Simulation summary

Formula & Space group & Case & Method & Remark & Result \\
\hline
corundum (Al$_2$O$_3$) & - & hydrogen–oxygen complex ($\mathrm{H_{i}}$–$\mathrm{O_{i}}$), charge 0, spin 1/2, about C1 symmetry, nucleus: O with 1 H at 1.00 Å and 2 Al at 1.82 to 1.95 Å, part of the defect, 1.86 Å from the atom with the most spin & HSE06 & this charge is never the stable one & Fermi contact hyperfine coupling a$_{iso}$ of ¹⁷O -91.5 MHz; anisotropic ¹⁷O hyperfine coupling constant b (A∥ = a + 2b) -65.8 MHz; ¹⁷O quadrupolar coupling constant C$_Q$ -3.17 MHz; asymmetry parameter η 0.73; integrated spin magnetization in the atom's Voronoi volume 0.339 electrons; N$_s$↑ − N$_s$↓ in the atom's PAW sphere 0.013 electrons \\
InGaZnO$_4$ & #10 & substitutional silver impurity at the gallium site, Ga and Zn ordered in rows, charge -1, spin 1/2, about Cs symmetry, nucleus: O with 1 Ga at 1.82 Å, 2 Zn at 1.92 to 2.13 Å and 1 Ag at 2.22 Å, 2.22 Å from the atom with the most spin, mean of 2 alike & r²SCAN on HSE06 geometries & in a test radical the isotropic part was over 25% off the all-electron value & Fermi contact hyperfine coupling a$_{iso}$ of ¹⁷O -28.9 MHz; anisotropic ¹⁷O hyperfine coupling constant b (A∥ = a + 2b) -12.1 MHz \\
quartz (SiO$_2$) & #154 & germanium–nitrogen complex ($\mathrm{Ge_{Si}}$–$\mathrm{N_{O}}$), charge +1, spin 1, about C1 symmetry, nucleus: O with 2 Si at 1.58 to 1.64 Å, 2.67 Å from the atom with the most spin & HSE06 & - & Fermi contact hyperfine coupling a$_{iso}$ of ¹⁷O -0.53 MHz; anisotropic ¹⁷O hyperfine coupling constant b (A∥ = a + 2b) -2.57 MHz; ¹⁷O quadrupolar coupling constant C$_Q$ -5.27 MHz; asymmetry parameter η 0.24; integrated spin magnetization in the atom's Voronoi volume 0.029 electrons; p contribution to the site's PAW-sphere spin magnetisation 0.026 electrons \\
rutile (TiO$_2$) & - & oxygen-site vacancy, charge +1, spin 1/2, about Cs symmetry, nucleus: O with 3 Ti at 1.87 to 1.99 Å, 1.99 Å from the atom with the most spin & DD-PBE0 on HSE06 geometries & the defect's images may have set the spin's place; its structure isn't quite that of the measured centre & Fermi contact hyperfine coupling a$_{iso}$ of ¹⁷O 6.11 MHz; anisotropic ¹⁷O hyperfine coupling constant b (A∥ = a + 2b) -3.02 MHz; integrated spin magnetization in the atom's Voronoi volume 0.016 electrons \\